First-principles data

Rb3K4AgCl8 (C2/m) | r2SCAN+rVV10 | cell volume per atom 31 Å³/atom
CoZn3 (I4/mmm) | r²SCAN | V_zz(Co) 1.81 ×10²¹ V/m² | asymmetry parameter η of the Co EFG tensor 0.07 | absolute value of eQV_zz/h at the cobalt nucleus 18.4 MHz | frequency of the uppermost Co NQR line 3.94 MHz
Zr2RhIr (Cmcm) | r²SCAN | average interband ε₂ between 800 and 2500 nm 34
PrPtAl (Pnma) | r²SCAN | cell volume per atom 21 Å³/atom
BaMgRhIn3 (Pmma) | r²SCAN | absolute value of eQV_zz/h at the magnesium nucleus 16.1 MHz | frequency of the uppermost Mg NQR line 4.78 MHz | V_zz(Rh) -2.69 ×10²¹ V/m² | asymmetry parameter η of the Rh EFG tensor 0.14
Ca5Ge2Te2 (Cmce) | r2SCAN + SOC | valence-band spin splitting 0.00 meV | spin-splitting coefficient α_VB 0.00 eV Å | magnitude of the conduction-band spin splitting 0.00 meV | conduction band spin splitting parameter α_c 0.00 eV Å
Ca3Mg2 (Fdd2) | r²SCAN | reflectance at 450 nm 67 % | reflectance at 550 nm 78 % | reflectance at 633 nm 81 % | reflectance at 650 nm 81 %
Pd2Au3In2 (C2/m) | r²SCAN | bulk modulus K 134 GPa
La8In2Sn (Immm) | r²SCAN | Fermi-level density of states 0.97 per eV per atom
FrMnGaF6 (Imma) | r2SCAN+U | DOS effective mass m_d* of the conduction band 0.47 m_e | effective density of states at the conduction band edge at room temperature 8e+18 cm^-3 | separation between the lowest conduction band and the next one of the same spin 2.07 eV | hole effective mass m_h* 49 m_e | density of states effective mass of holes 21 m_e | effective density of states in the valence band at room temperature 2.4e+21 cm^-3
KHg (P-1) | r²SCAN | shear modulus 4.7 GPa | Young's modulus 12.4 GPa | Poisson ratio 0.31 | ρ 5.32 g/cc | bulk modulus 10.8 GPa | Ranganathan–Ostoja-Starzewski anisotropy index 2.2; vs observed: density = 5.41 g/cm³ (KHg type, triclinic, X-ray density, calculated from measured cell)
Li4Gd3Si4 (Immm) | r²SCAN | avg. Bader vol. (Li) 3.4 Å3 | avg. Bader vol. (Gd) 19.4 Å3 | avg. Bader vol. (Si) 33.6 Å3